crystal & symmetry & method & mean atomic volume [A^3/atom] \\
\hline
Sn$_{3}$CdSe$_{4}$ & #166 & DFT-PBEsol & 25 \\